| formula | case | theory | remark | Si 2p binding energy shift with respect to the average in the interior of defect-free silicon [eV] |
|---|---|---|---|---|
| SiO2-covered Si(110) | Si atom (bonded to 1 H at 1.62 Å, 1 O at 1.62 Å and 2 Si at 2.32 to 2.33 Å; bonded to the added H; 1.1 Å into the Si from the interface) at interstitial H (charge +1; 0.6 Å into the Si from the interface) in a stack | HSE06 ΔSCF | atoms' shifts narrowly missed their lab check; one small model of the interface; the frozen core made Si's shifts 12% too large in test molecules | 2.06 |